Hf2ZrTiN4 (space group C2/m), +3% [001]/[010] shear strain / r2SCAN meta-GGA / density of states within about 0.2 eV of the Fermi level: 0.360 states/eV per atom / energy relative to the unstrained cell: 5.401 meV/atom / shear stress: 5.100 GPa
Ru3Zr2N5 (space group R-3m) / r2SCAN meta-GGA / density of states within about 0.2 eV of the Fermi level: 0.360 states/eV per atom
WO2F (space group P4/mmm) / PW91 / density of states within about 0.2 eV of the Fermi level: 0.339 states/eV per atom / mean Fermi velocity: 6.042 10⁵ m/s
CoPt2Si6 (space group I4/mmm) / DFT (PBE) / volume: 15.1 Å³ per atom
Sb2RuFeO6 (space group Pmm2) / MACE-MPA-0 (machine-learned potential) / lowest optical phonon at the zone centre (negative if imaginary): -180.1 cm⁻¹
γ-TiAl (space group P4/mmm), +1.2% biaxial strain in the (100) plane / DFT-LDA / volume: 15.4 Å³ per atom
BiGaPSb (space group Pmm2), keeping the InGaPSb lattice / DFT (PBEsol) / mean distance to the nearest neighbour: 2.460 Å / mean distance from the Bi site to its 4 nearest neighbours: 2.783 Å
AgSbSn2O6 (space group R3) / CHGNet 0.3.0 (machine-learned potential) / bulk modulus: 76 GPa
RhCuAl4 (space group P4/mmm) / DFT (PBEsol) / formation energy: -0.35 eV per atom
MnCoPd3Ni3 (space group P-4m2) / DFT-LDA / calculated band gap: 0.00 eV
BaGe2O5 (space group P-1) / HSE06@PBE / calculated band gap: 3.94 eV
EuGe2-type CaSi2 (space group P-3m1) / DFT (PBE) (remark: doubtful: differences from other cells or methods may come from unequal k-meshes, smearings or other settings) / lowest optical phonon at the zone centre (negative if imaginary): 173.8 cm⁻¹
rock-salt gallium monoarsenide (space group Fm-3m) / DFT (PBE) / density: 6.120 g/cm³ / mean distance to the nearest neighbour: 2.697 Å / lattice constant a: 5.395 Å / mean distance from the Ga site to its 6 nearest neighbours: 2.697 Å; vs experiment: GaAs (cubic, F-43m): density = 5.32 g/cm³ (298 K)
Sc3In2Al3N8 (space group C2/m), C2/m order with 67% unlike pairs / HSEsol / calculated band gap: 2.40 eV
ScInN2 (space group R-3m), +1.5% uniaxial deformation along [0001] / r2SCAN meta-GGA / static dielectric constant: 42.3
Al6N5Sb (space group Cm) / r2SCAN meta-GGA / mean distance from the Sb site to its 4 nearest neighbours: 2.799 Å